{"compound": "intermetallic Sc4AgZn2Ga", "space_group": "No. 166", "method": "r²SCAN", "electron occupation of the 3d subshell per scandium atom": 2.0, "occupied Sc 3d band center relative to the Fermi level [eV]": -1.70, "electron occupation of the 4d subshell per silver atom": 9.7, "occupied Ag 4d band center relative to the Fermi level [eV]": -5.39, "electron occupation of the 3d subshell per zinc atom": 9.9, "occupied Zn 3d band center relative to the Fermi level [eV]": -7.32}
{"compound": "iron nickel germanide Fe4Ni15Ge", "space_group": "No. 123", "method": "r²SCAN", "electron occupation of the 3d subshell per iron atom": 6.6, "occupied Fe 3d band center relative to the Fermi level [eV]": -3.84, "electron occupation of the 3d subshell per nickel atom": 8.8, "occupied Ni 3d band center relative to the Fermi level [eV]": -2.44, "electron occupation of the 4s subshell per germanium atom": 1.5, "occupied Ge 4s band center relative to the Fermi level [eV]": -9.95}
{"compound": "sodium lead neptunium sulfide Na2PbNp3S8", "space_group": "No. 160", "method": "r²SCAN+rVV10", "electron occupation of the 6s subshell per lead atom": 1.9, "centre of gravity of the occupied Pb 6s states with respect to the top of the valence band [eV]": -6.94, "electron occupation of the 6p subshell per lead atom": 1.4, "electron occupation of the 6d subshell per neptunium atom": 2.2, "electron occupation of the 5f subshell per neptunium atom": 3.9, "centre of gravity of the occupied Np 5f states with respect to the top of the valence band [eV]": -0.88}
{"compound": "RbFeTeO6", "space_group": "P312", "method": "r²SCAN+U", "electron occupation of the 5p subshell per tellurium atom": 1.2, "centre of gravity of the occupied Te 5p states with respect to the top of the valence band [eV]": -4.57, "electron occupation of the 2p subshell per oxygen atom": 4.9, "centre of gravity of the occupied O 2p states with respect to the top of the valence band [eV]": -1.89}
{"compound": "Cu2InCrO4", "space_group": "P-3m1", "method": "r²SCAN+U", "electron occupation of the 3d subshell per copper atom": 9.6, "centre of gravity of the occupied Cu 3d states with respect to the top of the valence band [eV]": -1.42, "electron occupation of the 5s subshell per indium atom": 0.5, "centre of gravity of the occupied In 5s states with respect to the top of the valence band [eV]": -6.90, "electron occupation of the 5p subshell per indium atom": 0.7, "centre of gravity of the occupied In 5p states with respect to the top of the valence band [eV]": -5.21}
{"compound": "V6MnFe", "space_group": "P4/mmm", "method": "r²SCAN", "electron occupation of the 3d subshell per vanadium atom": 4.0, "occupied V 3d band center relative to the Fermi level [eV]": -1.52, "electron occupation of the 3d subshell per manganese atom": 5.9, "occupied Mn 3d band center relative to the Fermi level [eV]": -1.98, "electron occupation of the 3d subshell per iron atom": 6.8, "occupied Fe 3d band center relative to the Fermi level [eV]": -2.36}
{"compound": "copper tantalum vanadium selenide Cu6TaVSe8", "space_group": "No. 115", "method": "r²SCAN", "electron occupation of the 3d subshell per copper atom": 9.7, "centre of gravity of the occupied Cu 3d states with respect to the top of the valence band [eV]": -2.35, "electron occupation of the 5d subshell per tantalum atom": 4.0, "electron occupation of the 3d subshell per vanadium atom": 3.9, "centre of gravity of the occupied V 3d states with respect to the top of the valence band [eV]": -2.43, "electron occupation of the 4p subshell per selenium atom": 4.6}
{"compound": "In7Sn2", "space_group": "P-31m", "method": "r²SCAN", "electron occupation of the 5p subshell per tin atom": 2.3, "occupied Sn 5p band center relative to the Fermi level [eV]": -3.17}
{"compound": "C18H11ClN3O4Re", "space_group": "No. 2", "method": "r²SCAN+rVV10", "electron occupation of the 5d subshell per rhenium atom": 5.8, "centre of gravity of the occupied Re 5d states with respect to the top of the valence band [eV]": -2.06, "electron occupation of the 2p subshell per carbon atom": 2.6, "centre of gravity of the occupied C 2p states with respect to the top of the valence band [eV]": -5.14, "electron occupation of the 2p subshell per oxygen atom": 4.5, "centre of gravity of the occupied O 2p states with respect to the top of the valence band [eV]": -5.42}
{"compound": "HgIn2Te2Se2", "space_group": "No. 1", "method": "r²SCAN+rVV10", "electron occupation of the 5d subshell per mercury atom": 10, "centre of gravity of the occupied Hg 5d states with respect to the top of the valence band [eV]": -6.66, "electron occupation of the 5s subshell per indium atom": 1.1, "centre of gravity of the occupied In 5s states with respect to the top of the valence band [eV]": -5.92, "electron occupation of the 5p subshell per indium atom": 1.7, "electron occupation of the 5s subshell per tellurium atom": 1.8}
{"compound": "calcium iridium palladium germanide CaIrPdGe2", "space_group": "No. 119", "method": "r²SCAN", "electron occupation of the 5d subshell per iridium atom": 8.2, "occupied Ir 5d band center relative to the Fermi level [eV]": -3.13, "electron occupation of the 4d subshell per palladium atom": 9.3, "occupied Pd 4d band center relative to the Fermi level [eV]": -4.04, "electron occupation of the 4s subshell per germanium atom": 1.5, "occupied Ge 4s band center relative to the Fermi level [eV]": -9.45}
{"compound": "radium gallium bromide RaGa2Br8", "space_group": "No. 12", "method": "r²SCAN+rVV10", "electron occupation of the 4s subshell per gallium atom": 0.9, "centre of gravity of the occupied Ga 4s states with respect to the top of the valence band [eV]": -7.07, "electron occupation of the 4p subshell per gallium atom": 1.6, "electron occupation of the 4p subshell per bromine atom": 5.4, "centre of gravity of the occupied Br 4p states with respect to the top of the valence band [eV]": -1.29}
{"compound": "GaAm2SbO7", "space_group": "Imma", "method": "r²SCAN", "electron occupation of the 5f subshell per americium atom": 6.3, "centre of gravity of the occupied Am 5f states with respect to the top of the valence band [eV]": -1.04, "electron occupation of the 5s subshell per antimony atom": 0.7, "centre of gravity of the occupied Sb 5s states with respect to the top of the valence band [eV]": -10.13, "electron occupation of the 5p subshell per antimony atom": 1.1, "centre of gravity of the occupied Sb 5p states with respect to the top of the valence band [eV]": -6.95}
{"compound": "intermetallic Ca2CuZn3Al4", "space_group": "No. 115", "method": "r²SCAN", "electron occupation of the 3d subshell per copper atom": 9.7, "occupied Cu 3d band center relative to the Fermi level [eV]": -3.29, "electron occupation of the 3d subshell per zinc atom": 9.9, "occupied Zn 3d band center relative to the Fermi level [eV]": -7.63, "electron occupation of the 3p subshell per aluminum atom": 3.0, "occupied Al 3p band center relative to the Fermi level [eV]": -2.64}
{"compound": "Lu2Cu2O2SeS", "space_group": "No. 99", "method": "r²SCAN", "electron occupation of the 5d subshell per lutetium atom": 1.3, "centre of gravity of the occupied Lu 5d states with respect to the top of the valence band [eV]": -4.54, "electron occupation of the 4f subshell per lutetium atom": 14, "centre of gravity of the occupied Lu 4f states with respect to the top of the valence band [eV]": -4.28, "electron occupation of the 3d subshell per copper atom": 9.8, "centre of gravity of the occupied Cu 3d states with respect to the top of the valence band [eV]": -2.16}
{"compound": "intermetallic Pd2SnBi", "space_group": "No. 59", "method": "r²SCAN", "electron occupation of the 4d subshell per palladium atom": 9.3, "occupied Pd 4d band center relative to the Fermi level [eV]": -3.35, "electron occupation of the 5s subshell per tin atom": 1.5, "occupied Sn 5s band center relative to the Fermi level [eV]": -7.55, "electron occupation of the 5p subshell per tin atom": 2.4, "occupied Sn 5p band center relative to the Fermi level [eV]": -3.23}
{"compound": "bismuth scandium titanium oxide Bi7ScTi6O24", "space_group": "No. 1", "method": "r²SCAN", "electron occupation of the 3d subshell per titanium atom": 2.0, "centre of gravity of the occupied Ti 3d states with respect to the top of the valence band [eV]": -3.42, "electron occupation of the 2p subshell per oxygen atom": 4.9, "centre of gravity of the occupied O 2p states with respect to the top of the valence band [eV]": -2.74}
{"compound": "intermetallic Mg5InGa", "space_group": "No. 123", "method": "r²SCAN", "electron occupation of the 4p subshell per gallium atom": 3.7, "occupied Ga 4p band center relative to the Fermi level [eV]": -2.25}
{"compound": "gadolinium silver silicide Gd2AgSi3", "space_group": "No. 44", "method": "r²SCAN", "electron occupation of the 3p subshell per silicon atom": 3.0, "occupied Si 3p band center relative to the Fermi level [eV]": -3.57}
{"compound": "C12H6N4O2S", "space_group": "No. 2", "method": "r²SCAN+rVV10", "electron occupation of the 2p subshell per carbon atom": 2.7, "centre of gravity of the occupied C 2p states with respect to the top of the valence band [eV]": -5.00, "electron occupation of the 1s subshell per hydrogen atom": 0.7, "centre of gravity of the occupied H 1s states with respect to the top of the valence band [eV]": -5.54, "electron occupation of the 2p subshell per oxygen atom": 4.8, "centre of gravity of the occupied O 2p states with respect to the top of the valence band [eV]": -3.71}
{"compound": "intermetallic WFe2Ni6", "space_group": "No. 12", "method": "r²SCAN", "electron occupation of the 5d subshell per tungsten atom": 5.1, "occupied W 5d band center relative to the Fermi level [eV]": -3.58, "electron occupation of the 3d subshell per iron atom": 6.7, "occupied Fe 3d band center relative to the Fermi level [eV]": -3.16, "electron occupation of the 3d subshell per nickel atom": 8.8, "occupied Ni 3d band center relative to the Fermi level [eV]": -2.24}
{"compound": "Y6C2NS3", "space_group": "No. 12", "method": "r²SCAN", "electron occupation of the 3p subshell per sulfur atom": 4.7, "occupied S 3p band center relative to the Fermi level [eV]": -4.68}
{"compound": "copper zinc telluride CuZnTe2", "space_group": "No. 160", "method": "r²SCAN+rVV10", "electron occupation of the 3d subshell per copper atom": 9.7, "occupied Cu 3d band center relative to the Fermi level [eV]": -2.50, "electron occupation of the 3d subshell per zinc atom": 10, "occupied Zn 3d band center relative to the Fermi level [eV]": -6.87, "electron occupation of the 5s subshell per tellurium atom": 1.9, "occupied Te 5s band center relative to the Fermi level [eV]": -11.18}
{"compound": "sodium cerium cadmium selenide Na2CeCdSe4", "space_group": "No. 10", "method": "r²SCAN+rVV10", "electron occupation of the 5d subshell per cerium atom": 2.1, "electron occupation of the 4f subshell per cerium atom": 1.0, "centre of gravity of the occupied Ce 4f states with respect to the top of the valence band [eV]": -0.86, "electron occupation of the 4d subshell per cadmium atom": 10, "centre of gravity of the occupied Cd 4d states with respect to the top of the valence band [eV]": -7.73, "electron occupation of the 4p subshell per selenium atom": 4.8}